Computed values

[rev-vdW-DF2] α-cristobalite SiO2(101) slab bearing 4.9 single silanols (≡Si-OH) per square nanometer of surface, band of the antisymmetric N-H stretch of NH2 bonded to Hf (one mode per cell) at the reacting site after the step O-HfI3* + NH3 → O-HfI2(NH2)* + HI (earlier: HfI4 binds at O-H and loses I as HI), cell area 1.6 nm² (remark: such values missed their lab check in r2SCAN+rVV10; the product may have lower forms): wave number (harmonic) = 3458 cm⁻¹
[PBEsol] a-InGaZnO4 with 6.9 surface OH sites per nm², band of the O-H stretch of OH bonded to two Ga (one mode per cell) at the reacting site after the step O-GaMe2* + H2O → O-GaMe(OH)* + CH4 (earlier: GaMe3 binds at O-H and loses Me as CH4), cell area 1.2 nm² (remark: such values missed their lab check in r2SCAN+rVV10; one small patch, and a learned potential made the glass; the product may have lower forms): wave number (harmonic) = 3706 cm⁻¹
[PBEsol] bare Mo(110), band of the bend of SiH bonded to four Mo (the higher in wavenumber of 2 such; one mode per cell) at the reacting site before the step SiH2* → SiH* + H* (earlier: SiH4 dissociates at its bond to H, then the fragment gives H to the face), 1.1 nm² cell (remark: such values missed their lab check in r2SCAN+rVV10): wave number (harmonic) = 573 cm⁻¹
[RPBE at r²SCAN's lattice] GaN, P_N–V_N center, charge +3, Cs symmetry, local vibrational mode: the highest of 3, in a phonon gap (remark: its lab check passed, but had no case like this): wave number within the harmonic approximation = 502 cm⁻¹
[r²SCAN+rVV10] Si(100)-(2×1), with one H on each dimer atom, band of the O-C stretch of CH3 bonded to O (mixed with the rock of CH3 bonded to O; one mode per cell) at the reacting site after the step Si-H* + Hf(MeCp)2Me(OMe) → Si-Hf(MeCp)2(OMe)* + CH4, 1.2 nm² cell (remark: the product may have lower forms): wave number (harmonic) = 1166 cm⁻¹
[PBEsol] hydroxylated m-HfO2(-111) (2.3 terminal OH and 2.3 μ-OH per nm²), band of the symmetric Hf-O stretch of OH bonded to two Hf (2 modes per cell) at the reacting site before the step O-H* + O-Hf(OH)3* → (O)2Hf(OH)2* + H2O (earlier: HfCl4 binds at O-H and loses Cl as HCl, then H2O replaces the grafted group's Cl with OH, releasing HCl (three times)), cell area 1.3 nm² (remark: such values missed their lab check in r2SCAN+rVV10; less sure, as it couples to atoms that were held): mean harmonic wavenumber weighted by IR intensity = 490 cm⁻¹
[PBEsol] pristine β-Si3N4(0001), band of the rock of CH3 bonded to C (mixed with the rock of CH3 bonded to N; rock of CH2 bonded to C and N; the 2nd highest in wavenumber of 3 such; 3 modes per cell) at the reacting site after the step Hf(NEtMe)4 → Hf(NEtMe)3* + NEtMe*, cell area 1.5 nm² (remark: such values missed their lab check in r2SCAN+rVV10; the product may have lower forms): mean harmonic wavenumber weighted by IR intensity = 1074 cm⁻¹